Computed values

r2SCAN+rVV10 predicts that LaCaAsTe (space group P4$_{2}$/mmc) has a rigidity modulus of 34 GPa and an elastic modulus of 84 GPa.
r2SCAN predicts that Ti$_{3}$Bi$_{4}$O$_{12}$ (space group Cc) has a rigidity modulus of 49 GPa and an elastic modulus of 122 GPa.
r2SCAN+rVV10 predicts that Ti$_{2}$ZrC$_{3}$ (space group P$\bar{3}$m1) has a rigidity modulus of 181 GPa and an elastic modulus of 438 GPa.
r2SCAN+rVV10 gives Cd2GeTe4 (space group P-42m) a rigidity modulus of 12 GPa and an elastic modulus of 32 GPa.
r2SCAN predicts that Ir$_{2}$Nd$_{2}$BaH$_{12}$Te (space group P2$_{1}$/m) has a rigidity modulus of 33 GPa and an elastic modulus of 82 GPa.
r2SCAN gives Sn$_{3}$CaF$_{12}$ (space group P1) a rigidity modulus of 10 GPa and an elastic modulus of 20 GPa.
r2SCAN gives Cr2VBO6 (space group P-1) a rigidity modulus of 116 GPa and an elastic modulus of 294 GPa.
r2SCAN predicts that Mn$_{2}$C (space group P$\bar{3}$1m) has a rigidity modulus of 65 GPa and an elastic modulus of 172 GPa.